Calculated properties

HSE06 hybrid DFT gives Zn$_4$Ta$_2$O$_9$ (C2/c) a calculated direct band gap of 5.24 eV.